Computed values

Compound; Theory; Rigidity modulus μ of the isotropic aggregate [GPa]; Isotropic Young's modulus [GPa]; Poisson's ratio of a randomly oriented polycrystal; Elastic modulus C11 [GPa]; Elastic modulus C12 [GPa]; Elastic modulus C13 [GPa]
ureyite (CrNaSi2O6); SCAN; 81.9; 205; 0.250; 237; 97.2; 62.8